Simulation summary

* ZrCuSn (Pnma), (010) surface, 4.3 Å film: r2SCAN surface energy per unit area 1.36 J/m2
* SrPtIn(001) surface (P2₁3, no. 198), film thickness 7.0 Å: HSE06 E_vac − EF 3.74 eV